compound, space group, functional, bulk modulus B0 [GPa]
GeSi3C3Sn, P3m1, PET-OMat-S (machine-learned potential), 130